Relaxed structures from a DFT study of Cu on Ga's site at the Ga core of the Frank partial of vacancy type in GaAs (F-43m)

They can include metastable forms and reference structures, such as a clean host or a free molecule. Learned potentials proposed many of the starting structures, and made any amorphous part.

The defect in the dipole's cell (As308CuGa307), relaxed in r2SCAN:
616
Lattice="21.3215 -21.2769 -1.8854 20.0624 21.2769 1.9412 0 0 16.0337" pbc="T T T"
As 23.969 -11.874 0.049
Ga 26.288 -11.041 0.028
As 26.29 -8.583 0.033
Ga 28.538 -7.617 0.007
As 33.069 -7.454 0.033
Ga 7.841 -6.655 0.039
As 28.511 -5.208 0.024
Ga 24.008 -4.541 0.043
As 7.902 -4.182 0.028
Ga 30.557 -3.885 0.037
As 35.281 -3.735 0.05
Ga 10.266 -3.625 -0.034
Ga 3.341 -2.964 0.028
As 24.104 -2.106 0.043
Ga 29.548 -1.7 0.034
Ga 26.369 -1.224 0.025
As 3.494 -0.475 0.04
As 37.712 -0.354 0.047
As 19.107 -18.342 0.089
Ga 21.494 -17.581 0.091
As 21.584 -15.117 0.071
Ga 23.941 -14.338 0.058
Ga 16.947 -14.102 0.075
As 17 -11.635 0.069
Ga 19.346 -10.948 0.064
Ga 12.427 -10.405 0.075
As 19.377 -8.497 0.063
As 12.44 -7.949 0.087
Ga 21.699 -7.753 0.053
Ga 14.81 -7.39 0.058
Ga 35.277 -6.263 0.053
As 21.707 -5.306 0.055
As 14.843 -4.957 0.061
Ga 17.19 -4.325 0.067
Ga 37.642 -2.852 0.055
As 17.245 -1.906 0.091
Ga 19.56 -1.166 0.071
Ga 12.698 -0.595 0.094
Ga 14.959 2.122 0.217
As 12.604 1.737 0.869
Ga 9.476 7.569 1.785
As 7.362 6.183 1.938
As 14.103 7.661 1.929
As 9.533 10.027 1.875
Ga 11.686 11.334 1.913
As 21.034 17.573 1.948
Ga 27.461 -14.291 2.034
As 27.474 -11.788 2.039
Ga 29.688 -10.625 2.014
As 29.76 -8.161 2.031
Ga 25.15 -7.767 2.04
As 8.945 -7.572 2.05
Ga 31.893 -6.787 2.042
As 25.15 -5.315 2.044
Ga 27.41 -4.388 2.028
As 31.89 -4.274 2.042
As 4.479 -3.868 2.026
Ga 6.869 -3.19 2.031
Ga 34.06 -2.935 2.048
As 27.731 -1.956 2.032
As 7.162 -0.666 2.022
As 34.07 -0.306 2.04
Ga 4.807 0.313 2.018
Ga 38.951 0.454 2.05
Ga 31.881 0.992 2.03
As 22.992 1.186 2.047
Ga 25.302 1.957 2.035
As 4.969 2.817 2.008
As 32.159 3.475 2.02
Ga 7.375 3.604 2.016
Ga 34.544 4.03 2.022
As 25.305 4.365 2.026
As 18.548 4.538 2.047
Ga 27.652 4.93 2.019
Ga 20.837 5.332 2.032
As 34.653 6.518 2.011
As 27.724 7.362 2.002
As 20.866 7.773 2.005
Ga 30.103 7.862 2.003
Ga 23.187 8.542 1.99
Ga 16.351 8.597 1.97
As 30.12 10.32 1.995
As 16.318 11.035 1.955
Ga 25.487 11.567 1.958
Ga 18.643 11.868 2.006
As 25.539 14.028 1.974
As 18.637 14.328 1.95
Ga 20.985 15.109 1.986
As 22.681 -18.408 2.1
Ga 17.94 -17.491 2.092
As 25.12 -15.148 2.065
As 18.064 -15.011 2.079
Ga 20.425 -14.278 2.076
As 20.479 -11.813 2.067
As 13.545 -11.336 2.069
Ga 22.815 -11.045 2.055
Ga 15.898 -10.717 2.072
As 22.84 -8.586 2.054
As 15.919 -8.265 2.074
Ga 18.268 -7.621 2.067
Ga 11.299 -6.968 2.061
As 18.292 -5.183 2.073
As 11.317 -4.482 2.068
Ga 20.608 -4.45 2.061
Ga 13.729 -4.115 2.067
As 20.689 -2.012 2.064
As 13.703 -1.718 2.076
Ga 22.998 -1.243 2.051
Ga 16.083 -1.072 2.082
As 16.262 1.321 2.094
Ga 18.529 2.106 2.065
Ga 14.002 5.268 2.13
As 23.145 10.969 2.06
As 11.577 4.747 2.539
As 12.752 1.501 3.389
As 10.854 6.886 3.662
Ga 12.902 8.284 3.908
As 12.892 10.716 3.925
As 22.053 14.159 3.95
As 15.149 14.251 3.945
As 17.501 17.597 3.947
As 19.968 20.878 3.946
Ga 26.275 -11.041 4.044
As 26.281 -8.58 4.047
As 12.441 -7.938 4.043
Ga 28.514 -7.584 4.027
As 33.074 -7.468 4.044
As 28.498 -5.185 4.04
Ga 30.556 -3.882 4.044
Ga 3.34 -2.972 4.02
Ga 29.545 -1.697 4.019
Ga 26.372 -1.229 4.047
As 3.499 -0.482 3.996
Ga 1.161 0.393 3.993
As 30.539 0.499 4.038
Ga 35.363 0.515 4.036
As 26.403 1.152 4.047
Ga 15.049 2.12 4.029
As 8.555 2.609 4.043
As 35.62 3.048 4.031
Ga 3.75 3.65 3.994
As 28.739 4.118 4.043
As 21.92 4.466 4.041
Ga 31.127 4.478 4.037
Ga 24.23 5.21 4.046
As 31.211 6.937 4.015
Ga 33.576 7.479 4.018
As 24.264 7.64 4.006
As 17.466 7.806 3.993
Ga 26.608 8.28 3.985
Ga 19.773 8.659 4.008
As 26.621 10.714 3.976
As 19.822 11.106 4
Ga 29 11.242 3.994
Ga 15.136 11.774 3.955
Cu 22.086 11.795 3.987
Ga 24.396 14.912 3.97
Ga 17.474 15.124 3.956
Ga 19.871 18.398 3.954
As 19.109 -18.343 4.1
Ga 21.496 -17.585 4.105
As 21.582 -15.119 4.083
Ga 23.938 -14.343 4.073
Ga 16.946 -14.107 4.081
As 23.962 -11.877 4.062
As 17.001 -11.64 4.074
Ga 19.347 -10.95 4.071
Ga 12.433 -10.394 4.056
As 19.378 -8.499 4.07
Ga 21.702 -7.754 4.06
Ga 14.809 -7.371 4.083
Ga 7.828 -6.655 4.051
Ga 35.278 -6.265 4.058
As 21.71 -5.308 4.063
As 14.834 -4.932 4.095
Ga 24.013 -4.543 4.051
Ga 17.187 -4.323 4.078
As 7.885 -4.177 4.061
As 35.281 -3.736 4.05
Ga 37.641 -2.852 4.061
As 24.105 -2.108 4.056
As 17.245 -1.902 4.068
Ga 19.561 -1.161 4.059
Ga 12.704 -0.786 4.136
As 37.711 -0.353 4.052
Ga 8.239 0.104 4.144
As 19.565 1.272 4.094
Ga 21.866 2.029 4.052
As 15.184 4.515 4.091
Ga 17.449 5.368 4.05
Ga 10.256 -3.652 4.173
Ga 11.03 3.092 4.253
As 10.347 -1.23 4.81
Ga 28.619 1.828 4.8
Ga 9.561 7.326 5.787
As 9.599 9.875 5.832
As 7.35 6.145 5.9
As 14 7.529 5.941
As 23.125 10.935 5.913
Ga 11.686 11.311 5.928
Ga 20.976 15.078 5.928
Ga 27.495 -14.313 6.047
As 27.489 -11.804 6.036
Ga 29.717 -10.669 5.957
As 29.772 -8.19 6.005
Ga 31.891 -6.785 6.04
Ga 27.409 -4.38 6.047
As 31.889 -4.269 6.048
As 4.458 -3.861 6.035
As 27.748 -1.952 6.047
As 34.13 -0.336 6.048
Ga 4.661 0.333 6.026
Ga 31.939 0.872 6.039
Ga 25.228 1.916 6.04
As 4.952 2.818 5.997
As 32.157 3.412 6.029
Ga 7.376 3.595 6.016
Ga 34.53 4.021 6.033
As 25.346 4.346 6.03
Ga 27.677 5.063 6.026
Ga 20.819 5.313 6.046
As 34.651 6.51 6.024
As 27.71 7.46 6.011
As 20.876 7.754 6.001
Ga 30.106 7.881 6.013
Ga 16.259 8.526 5.982
Ga 23.199 8.521 6.033
As 30.126 10.336 6.002
As 16.275 10.985 5.97
Ga 25.475 11.546 5.991
Ga 18.597 11.837 5.956
As 25.53 14.012 5.975
As 18.622 14.306 5.968
As 21.033 17.553 5.959
As 22.692 -18.406 6.113
Ga 17.938 -17.49 6.1
As 25.138 -15.149 6.074
As 18.062 -15.009 6.088
Ga 20.421 -14.277 6.084
As 20.477 -11.812 6.076
As 13.535 -11.315 6.075
Ga 22.811 -11.043 6.066
Ga 15.897 -10.729 6.077
As 22.838 -8.583 6.065
As 15.92 -8.283 6.076
Ga 25.147 -7.762 6.052
As 8.96 -7.578 6.054
Ga 18.266 -7.626 6.075
Ga 11.347 -7.095 6.074
As 25.15 -5.311 6.056
As 18.288 -5.19 6.078
As 11.403 -4.667 6.082
Ga 20.603 -4.457 6.067
Ga 13.74 -4.01 6.101
Ga 6.821 -3.177 6.061
Ga 34.075 -2.951 6.055
As 20.661 -2.021 6.07
As 13.854 -1.565 6.143
Ga 22.975 -1.254 6.058
Ga 16.205 -1.03 6.089
As 6.92 -0.643 6.082
Ga 38.96 0.452 6.058
As 22.947 1.174 6.053
As 16.059 1.374 6.136
Ga 18.393 2.117 6.083
As 18.517 4.546 6.074
Ga 13.905 5.082 6.075
As 12.115 3.435 6.385
As 10.378 -1.19 7.34
Ga 28.618 1.829 7.274
As 10.709 6.862 7.843
Ga 12.835 8.205 7.939
As 12.872 10.665 7.939
Ga 26.288 -11.041 8.045
Ga 28.537 -7.617 8.024
As 28.51 -5.208 8.041
As 7.907 -4.176 8.045
Ga 10.269 -3.62 7.983
Ga 3.347 -2.964 8.04
Ga 26.368 -1.224 8.04
Ga 8.328 0.203 7.961
Ga 1.16 0.396 8.032
As 30.537 0.498 8.039
As 26.404 1.156 8.035
As 8.588 2.819 8.044
As 35.62 3.045 8.038
Ga 3.77 3.65 8.003
As 28.74 4.123 8.013
As 21.927 4.456 8.044
Ga 31.129 4.479 8.018
Ga 24.236 5.186 8.025
As 31.213 6.938 8.016
Ga 33.573 7.494 8.022
As 24.279 7.609 8.027
As 17.453 7.786 7.985
Ga 26.614 8.271 8.039
Ga 19.75 8.598 7.99
As 26.632 10.702 8.003
As 19.752 11.041 7.978
Ga 29.003 11.242 8.005
Ga 15.109 11.76 7.963
Ga 22.105 11.754 7.951
As 15.139 14.246 7.955
As 22.096 14.225 7.959
Ga 24.439 14.94 7.972
Ga 17.464 15.126 7.961
As 17.501 17.6 7.956
Ga 19.876 18.399 7.96
As 19.994 20.88 7.954
As 19.108 -18.342 8.106
Ga 21.494 -17.58 8.108
As 21.584 -15.116 8.087
Ga 23.941 -14.338 8.075
Ga 16.948 -14.101 8.091
As 23.969 -11.874 8.066
As 17.001 -11.635 8.085
Ga 19.347 -10.948 8.08
Ga 12.429 -10.404 8.091
As 26.289 -8.583 8.051
As 19.377 -8.497 8.08
As 12.44 -7.948 8.104
Ga 21.699 -7.753 8.069
As 33.068 -7.455 8.051
Ga 14.809 -7.389 8.075
Ga 7.851 -6.647 8.056
Ga 35.274 -6.262 8.07
As 21.707 -5.306 8.072
As 14.843 -4.957 8.078
Ga 24.008 -4.541 8.06
Ga 17.189 -4.325 8.085
Ga 30.556 -3.885 8.053
As 35.28 -3.735 8.068
Ga 37.641 -2.852 8.072
As 24.104 -2.107 8.059
As 17.245 -1.906 8.107
Ga 29.546 -1.699 8.052
Ga 19.56 -1.168 8.088
Ga 12.698 -0.595 8.112
As 3.495 -0.475 8.056
As 37.712 -0.354 8.064
Ga 35.364 0.513 8.061
As 19.57 1.263 8.056
Ga 21.867 2.023 8.059
As 15.115 4.524 8.12
Ga 17.392 5.358 8.083
Ga 14.956 2.121 8.236
Ga 10.733 4.356 8.162
As 12.601 1.737 8.888
Ga 9.475 7.568 9.803
As 14.097 7.658 9.943
As 9.532 10.026 9.894
Ga 11.684 11.332 9.934
Ga 29.686 -10.625 10.032
As 29.759 -8.162 10.049
Ga 27.409 -4.387 10.044
As 4.498 -3.84 10.044
Ga 6.885 -3.172 10.048
As 27.73 -1.956 10.049
As 7.17 -0.656 10.038
Ga 4.81 0.314 10.034
Ga 31.88 0.992 10.046
As 4.969 2.817 10.025
As 32.161 3.475 10.037
Ga 7.376 3.604 10.033
Ga 34.545 4.03 10.039
As 25.308 4.353 10.046
Ga 27.652 4.924 10.039
Ga 20.83 5.313 10.046
As 7.361 6.183 9.954
As 34.654 6.518 10.027
As 27.732 7.355 10.024
As 20.849 7.749 10.012
Ga 30.108 7.862 10.024
Ga 23.168 8.482 10.019
Ga 16.343 8.589 9.982
As 30.124 10.319 10.011
As 23.183 10.922 9.999
As 16.309 11.029 9.97
Ga 25.521 11.595 9.997
Ga 18.622 11.864 9.979
As 25.552 14.045 9.984
As 18.635 14.321 9.97
Ga 20.981 15.091 9.964
As 21.04 17.556 9.969
As 22.681 -18.406 10.116
Ga 17.939 -17.49 10.109
As 25.12 -15.148 10.083
As 18.064 -15.011 10.096
Ga 20.425 -14.277 10.093
Ga 27.461 -14.291 10.051
As 20.479 -11.813 10.084
As 27.474 -11.788 10.058
As 13.548 -11.336 10.084
Ga 22.814 -11.045 10.072
Ga 15.899 -10.715 10.088
As 22.839 -8.586 10.071
As 15.918 -8.264 10.091
Ga 25.149 -7.766 10.057
As 8.953 -7.569 10.067
Ga 18.266 -7.62 10.084
Ga 11.3 -6.963 10.079
Ga 31.892 -6.787 10.059
As 25.149 -5.315 10.061
As 18.292 -5.183 10.09
As 11.319 -4.479 10.085
Ga 20.606 -4.451 10.078
As 31.888 -4.274 10.059
Ga 13.727 -4.113 10.084
Ga 34.058 -2.934 10.065
As 20.688 -2.014 10.081
As 13.704 -1.718 10.093
Ga 22.996 -1.245 10.068
Ga 16.081 -1.072 10.1
As 34.069 -0.305 10.057
Ga 38.953 0.454 10.066
As 22.991 1.182 10.064
As 16.259 1.319 10.111
Ga 25.302 1.949 10.053
Ga 18.525 2.101 10.082
As 18.541 4.529 10.064
Ga 13.997 5.265 10.146
As 11.572 4.746 10.556
As 12.746 1.5 11.405
As 10.852 6.884 11.68
Ga 12.901 8.281 11.926
As 12.894 10.713 11.943
Ga 28.512 -7.584 12.044
Ga 3.348 -2.965 12.042
Ga 29.545 -1.698 12.035
As 3.5 -0.478 12.014
Ga 1.162 0.396 12.008
Ga 15.042 2.116 12.046
As 35.62 3.048 12.048
Ga 3.75 3.65 12.01
As 31.217 6.934 12.032
Ga 33.579 7.48 12.034
As 24.276 7.619 12.023
As 17.444 7.785 12.008
Ga 26.614 8.274 12.003
Ga 19.743 8.593 12.02
As 26.644 10.707 11.995
As 19.749 11.039 11.998
Ga 29.014 11.247 12.011
Ga 15.138 11.773 11.974
Ga 22.081 11.791 11.999
As 15.149 14.251 11.962
As 22.114 14.25 11.983
Ga 24.467 14.959 11.994
Ga 17.472 15.126 11.973
As 17.502 17.597 11.964
Ga 19.873 18.393 11.969
As 19.97 20.874 11.961
As 19.108 -18.342 12.117
Ga 21.495 -17.584 12.121
As 21.582 -15.119 12.1
Ga 23.938 -14.343 12.09
Ga 16.946 -14.107 12.098
As 23.96 -11.877 12.08
As 17 -11.64 12.091
Ga 26.274 -11.041 12.061
Ga 19.346 -10.95 12.088
Ga 12.438 -10.392 12.072
As 26.28 -8.58 12.065
As 19.377 -8.499 12.087
As 12.443 -7.937 12.06
Ga 21.7 -7.754 12.077
As 33.074 -7.468 12.06
Ga 14.808 -7.368 12.101
Ga 7.847 -6.642 12.072
Ga 35.277 -6.264 12.075
As 21.709 -5.309 12.08
As 28.496 -5.185 12.057
As 14.834 -4.931 12.111
Ga 24.011 -4.544 12.068
Ga 17.185 -4.322 12.095
As 7.893 -4.168 12.077
Ga 30.554 -3.883 12.06
As 35.28 -3.736 12.066
Ga 37.64 -2.851 12.078
As 24.104 -2.11 12.074
As 17.245 -1.903 12.085
Ga 19.559 -1.161 12.076
Ga 26.37 -1.232 12.066
As 37.711 -0.353 12.068
As 30.54 0.497 12.055
Ga 35.363 0.515 12.052
As 26.403 1.147 12.066
As 19.564 1.268 12.111
Ga 21.863 2.025 12.069
As 8.554 2.612 12.062
As 28.743 4.112 12.06
As 15.174 4.508 12.107
As 21.917 4.457 12.058
Ga 31.129 4.477 12.054
Ga 24.227 5.193 12.063
Ga 17.436 5.354 12.066
Ga 10.26 -3.644 12.192
Ga 12.703 -0.786 12.152
Ga 8.243 0.109 12.163
Ga 11.028 3.092 12.27
As 10.349 -1.226 12.833
Ga 28.619 1.823 12.818
Ga 9.562 7.326 13.804
As 9.6 9.875 13.85
As 7.35 6.145 13.918
Ga 11.688 11.31 13.944
Ga 29.716 -10.668 13.973
As 29.772 -8.19 14.021
Ga 4.662 0.335 14.044
As 4.952 2.819 14.015
As 32.158 3.411 14.046
Ga 7.375 3.596 14.035
As 25.348 4.339 14.047
Ga 27.678 5.058 14.04
As 34.652 6.51 14.042
As 14 7.528 13.959
As 27.718 7.453 14.023
As 20.862 7.744 14.024
Ga 30.111 7.881 14.027
Ga 16.258 8.522 14.003
Ga 23.178 8.487 14.025
As 30.137 10.334 14.016
As 23.187 10.924 14.004
As 16.289 10.984 13.985
Ga 25.53 11.576 14.005
Ga 18.606 11.843 14.009
As 25.554 14.033 14.003
As 18.627 14.307 13.982
Ga 20.975 15.088 13.993
As 21.039 17.555 13.975
As 22.692 -18.407 14.129
Ga 17.937 -17.489 14.117
As 25.138 -15.148 14.091
As 18.061 -15.009 14.106
Ga 20.42 -14.277 14.101
Ga 27.495 -14.312 14.064
As 20.476 -11.812 14.094
As 27.489 -11.804 14.053
As 13.535 -11.315 14.092
Ga 22.81 -11.042 14.083
Ga 15.896 -10.729 14.095
As 22.837 -8.583 14.082
As 15.92 -8.284 14.093
Ga 25.146 -7.762 14.07
As 8.964 -7.577 14.075
Ga 18.265 -7.626 14.092
Ga 11.349 -7.093 14.091
Ga 31.891 -6.784 14.056
As 25.149 -5.31 14.073
As 18.288 -5.191 14.095
As 11.404 -4.666 14.099
Ga 20.602 -4.456 14.084
Ga 27.408 -4.38 14.066
As 31.889 -4.269 14.064
Ga 13.739 -4.008 14.117
As 4.46 -3.857 14.055
Ga 6.823 -3.175 14.077
Ga 34.075 -2.951 14.072
As 20.661 -2.022 14.087
As 27.748 -1.952 14.065
Ga 22.973 -1.254 14.076
Ga 16.204 -1.029 14.106
As 6.92 -0.641 14.098
As 34.13 -0.336 14.065
Ga 38.96 0.454 14.073
Ga 31.94 0.871 14.056
As 22.946 1.173 14.072
Ga 25.227 1.912 14.059
Ga 18.391 2.117 14.099
Ga 34.53 4.021 14.05
As 18.513 4.542 14.091
Ga 13.902 5.08 14.094
Ga 20.814 5.305 14.063
As 13.854 -1.565 14.16
As 16.059 1.373 14.152
As 12.112 3.434 14.403
Ga 28.619 1.828 15.291
As 10.376 -1.193 15.361
As 10.711 6.863 15.861
Ga 8.325 0.199 15.981
Ga 1.158 0.395 16.048
Ga 3.769 3.65 16.02
As 28.74 4.122 16.029
Ga 31.128 4.479 16.034
Ga 24.234 5.196 16.033
As 31.213 6.938 16.032
Ga 33.572 7.495 16.039
As 24.275 7.622 16.033
As 17.457 7.789 16.005
Ga 12.838 8.205 15.957
Ga 26.614 8.271 16.039
Ga 19.754 8.604 16.023
As 12.878 10.666 15.955
As 26.647 10.701 16.014
As 19.766 11.047 16.016
Ga 29.012 11.243 16.016
Ga 15.119 11.761 15.98
Ga 22.119 11.77 16.045
As 15.141 14.246 15.968
As 22.098 14.237 16.001
Ga 24.443 14.945 16.004
Ga 17.465 15.127 15.984
As 17.502 17.601 15.969
Ga 19.875 18.406 15.975
As 19.993 20.884 15.967
As 30.538 0.498 16.056
Ga 35.364 0.513 16.078
As 26.404 1.156 16.054
As 19.57 1.266 16.073
Ga 21.868 2.027 16.076
As 8.586 2.817 16.062
As 35.619 3.045 16.055
As 15.118 4.525 16.137
As 21.927 4.462 16.063
Ga 17.394 5.361 16.1
Ga 10.733 4.356 16.18
